First-principles data

1. Heusler Ni2CuSn, uniaxial strain ε = -0.75% along [001]: r²SCAN theoretical density 9.585 g/cm3, mean distance to the closest neighbouring atom 2.564 Å, shortest center-to-vertex distance in the Cu coordination polyhedron 2.564 Å, maximum first-shell bond length around copper 2.564 Å, average transverse strain 0.366 %
2. NaLa2TlSe3S (P1): HSE06 theoretical density 5.322 g/cm3, mean distance to the closest neighbouring atom 3.008 Å, cell parameter a 8.718 Å, length of lattice vector b 8.727 Å, lattice parameter c 8.889 Å